Calculated properties

| Formula | Space group | Case | Theory | Remark | Result |
|---|---|---|---|---|---|
| Y₂C₃N₆ | R-3c, no. 167 | Sr at the Y position, 1 of 8 replaced | r2SCAN | - | net spin moment of the cell 1 μB; largest spin moment on one atom 0.051 μB |
| Zn₃Hg₃SeTe₅ | Pm, no. 6 | Au at the Hg position (site 3 of 3), 1 of 6 replaced | PBEsol+D3(BJ) | doubtful | net spin moment of the cell 0.491 μB; largest spin moment on one atom 0.085 μB |
| KB2TaO6 | Pmn21 | neutral K vacancy, 40-atom cell | r2SCAN | - | net spin moment of the cell 1 μB; largest spin moment on one atom 0.139 μB |
| Pb2FeTaO6 | Amm2 | neutral O vacancy (next to 2 Ta), 30-atom cell | r²SCAN+rVV10 | not the ground state | net spin moment of the cell 13 μB; largest spin moment on one atom 3.787 μB |
| ordered MoS₀.₅Te₁.₅ | P-6m2, no. 187 | Nb at the Mo position (site 1 of 3), 1 of 12 replaced | rVV10 | doubtful | net spin moment of the cell 0.196 μB; largest spin moment on one atom 0.062 μB |
| beta-Si3N4 | P63/m | Nb substituting for Si, 16.7% Nb | r2SCAN | doubtful | net spin moment of the cell 0.250 μB |
| ScIn2AlN4 | P2/m | C substituting for N (next to 2 Al, 3 In and 1 Sc), 1 in 16 | PBEsol | doubtful | net spin moment of the cell 0.285 μB; largest spin moment on one atom 0.068 μB |
| tetragonal perovskite TiPbO₃ | - | As at the Ti position, 1 of 8 replaced | r²SCAN+rVV10 | - | net spin moment of the cell 1 μB; largest spin moment on one atom 0.169 μB |
| Cs2AgAs | Cmcm | neutral Cs vacancy, 32-atom cell | WC | doubtful: the moment doesn't fit the electron count, so bands are partly filled on this k-mesh | net spin moment of the cell 0.690 μB; largest spin moment on one atom 0.110 μB |
| zinc-blende BeS | F-43m | Bi substituting for Be, 12.5% Bi | r2SCAN | doubtful | net spin moment of the cell 0.376 μB; largest spin moment on one atom 0.090 μB |
| monoclinic HfO2 | P21/c | Mg substituting for Hf, 12.5% Mg | PBEsol | - | net spin moment of the cell 2 μB; largest spin moment on one atom 0.433 μB |
| SrWO4 | C2/c | Zr substituting for Sr, 1 in 4 | TASK | - | net spin moment of the cell 0.000 μB; largest spin moment on one atom 0.767 μB |
| SnGe₈Si₃ | P3m1, no. 156 | P at the Ge position (site 1 of 8), 1 of 32 replaced | HSE06 | doubtful | net spin moment of the cell 0.000 μB; largest spin moment on one atom 0.000 μB |
| TaLaN₂O | Pbcm, no. 57 | neutral La monovacancy, periodic cell with 40 atoms | r2SCAN | - | net spin moment of the cell 3 μB; largest spin moment on one atom 0.370 μB |
| chalcopyrite CuBSe₂ | - | Zr at the Cu position, 1 of 8 replaced | LDA | - | net spin moment of the cell 1.074 μB; largest spin moment on one atom 0.434 μB |
| MgSe | R3m, no. 160 | I at the Se position (site 3 of 3), 1 of 12 replaced | PBEsol+D3 | doubtful: the moment doesn't fit the electron count, so bands are partly filled on this k-mesh | net spin moment of the cell 0.778 μB; largest spin moment on one atom 0.019 μB |